Compound & System & Theory & Remark & D(0 K) [eV] \\
\hline
gas-phase dissociation Ta(NtBu)(OH)2⁻ → Ta(OH)2⁻ + NtBu & - & ωB97M-V//ωB97X-D3(BJ) & not checked against measurements & 6.08 \\
gas-phase dissociation Co(EtCp)H⁻ → CoH⁻ + EtCp & - & ωB97M-V//ωB97X-D3(BJ) & not checked against measurements; a ground state's spin is unsure & 3.69 \\
ZrF$_3$(NH$_2$)⁻(g) → ZrF$_2$(NH$_2$)⁻(g) + F(g) & - & ωB97M-V//ωB97X-D3(BJ) & not checked against measurements & 6.28 \\
loss of OH from gas-phase GeCl$_2$(OH)⁺ to form GeCl$_2$⁺ & - & ωB97M-V//ωB97X-D3(BJ) & not checked against measurements & 4.02 \\
gas-phase dissociation BH3(NHMe2)⁺ → BH2(NHMe2)⁺ + H & - & ωB97M-V//ωB97X-D3(BJ) & not checked against measurements & 0.71 \\
gas-phase dissociation Ta(NtBu)Br2⁻ → TaBr2 + NtBu⁻ & - & ωB97M-V//ωB97X-D3(BJ) & not checked against measurements; a ground state's spin is unsure; spin-contaminated & 7.45 \\
the gas-phase dissociation SnMe3(OiPr)⁻ → SnMe3⁻ + OiPr & - & ωB97M-V//ωB97X-D3(BJ) & not checked against measurements; the ion is at best metastable & 1.69 \\
gas-phase dissociation MoCl3(PMe3)2⁻ → MoCl2(PMe3)2 + Cl⁻ & - & ωB97M-V//ωB97X-D3(BJ) & not checked against measurements; a ground state's spin is unsure & 1.77 \\
dissociation of ZrF⁺ in vacuum into a neutral zirconium atom and a singly charged fluorine cation & - & ωB97M-V//ωB97X-D3(BJ) & not checked against measurements; an atom's spin-orbit lowering may be too small & 17.02 \\
gas-phase fragmentation [Sn(OH)]⁻ → [OH]⁻ + Sn & - & ωB97M-V//ωB97X-D3(BJ) & not checked against measurements; an atom's spin-orbit lowering may be too small & 2.80 \\
gas-phase dissociation AlF3(NHMe2)⁻ (in loosely held pieces) → AlF2(NHMe2)⁻ (as loosely held pieces) + F & - & ωB97M-V//ωB97X-D3(BJ) & not checked against measurements; the ion is at best metastable; a dipole-bound anion wouldn't show in this basis & 5.35 \\
WFCl$_3$⁻(g) → WCl$_3$⁻(g) + F(g) & - & ωB97M-V//ωB97X-D3(BJ) & not checked against measurements & 5.54 \\
gas-phase dissociation c-C4H7F⁺ → C4H7⁺ (SMILES [CH]1CCC1) + F & parent molecule: fluorocyclobutane & ωB97M-V//ωB97X-D3(BJ) & not checked against measurements & 1.98 \\
dissociation of gaseous InCl$_2$(NiPr$_2$)⁺ into InCl(NiPr$_2$) and Cl⁺ & - & ωB97M-V//ωB97X-D3(BJ) & not checked against measurements & 9.26 \\
the gas-phase dissociation ReO2F2⁺ → ReO2F + F⁺ & - & ωB97M-V//ωB97X-D3(BJ) & not checked against measurements & 12.15 \\
gas-phase dissociation CF3CH=CHF⁻ → CF3CHCH⁻ + F & parent molecule: (E)-1,3,3,3-tetrafluoropropene & ωB97M-V//ωB97X-D3(BJ) & not checked against measurements; the ion is at best metastable & 3.35 \\